Crystal, Case, Method, Remark, "Gibbs free energy ΔG at 25 °C of the second transition state, involving cleavage of the Si–Cl bond and 2 hydrogen transfers, referenced to infinitely separated reactants [kJ/mol]"
the aqueous cleavage of the Si-Cl bond of Si(SiH3)3-Cl (a cluster model of silicon after a halogen's etch) by OH⁻, "4 further explicit waters, etchant at 1 mol/L, associative path", LC-ωPBE-D3(BJ)/SMD//B3LYP-D4, "this method missed its lab check; in ωB97M-V/SMD it lies below a neighboring minimum, so is no barrier from that side", 12.0